DFT results

We ran r2SCAN+rVV10 on monoclinic CuBeGaSe3 (space group Cc, No. 9) (remark: the crystal is unstable) and found that its energy released on O2 uptake is 8.62 eV per molecule.
When rhombohedral GaAlSb2 (space group R3m, No. 160) is calculated with HSEsol, the energy released on O2 uptake is 10.20 eV per molecule.
We ran r2SCAN+rVV10 on tetragonal Cd4TeSeS2 (space group I-4, No. 82) (remark: the crystal is unstable) and found that its energy released on O2 uptake is 4.00 eV per molecule.
When rhombohedral YBiTe3 (space group R3m, No. 160) is calculated with r2SCAN+rVV10 (remark: the crystal is unstable), the energy released on O2 uptake is 8.67 eV per molecule.
When CuPt-ordered Ga2AsP (space group R3m, No. 160) is calculated with r²SCAN, the energy released on O2 uptake is 6.43 eV per molecule and the first-step O2 uptake by mass is 26.1 %.
We ran r2SCAN+rVV10 on tetragonal KAg2Te2 (space group I4/mmm, No. 139) (remark: the crystal is unstable) and found that its energy released on O2 uptake is 5.13 eV per molecule.
When orthorhombic Ti2Nb3B6 (space group Cmmm, No. 65) (species: O2) is calculated with r²SCAN, the energy released on O2 uptake is 10.37 eV per molecule and the first-step O2 uptake by mass is 2.0 %.
When monoclinic OsSbS (space group P21/c, No. 14) is calculated with r2SCAN+rVV10, the energy released on O2 uptake is 4.50 eV per molecule and the first-step O2 uptake by mass is 7.0 %.
When monoclinic HfMoSb4 (space group Cm, No. 8) is calculated with HSEsol, the energy released on O2 uptake is 9.62 eV per molecule.
When trigonal AlSiTe3 (space group P-31m, No. 162) is calculated with r2SCAN+rVV10, the energy released on O2 uptake is 9.38 eV per molecule and the first-step O2 uptake by mass is 5.5 %.